According to r²SCAN+rVV10 shifted to the HSE06 gap, Ag3Hg2In3Te8 (P-4) has a refractive index at 589 nm (E ⊥ c) of 3.63 and a refractive index n in the crystallographic c direction at λ = 589 nm of 3.68.